r2SCAN predicts that Sc₃Co₂Si₄ (No. 12) has a V/N of 15.3 A^3/atom.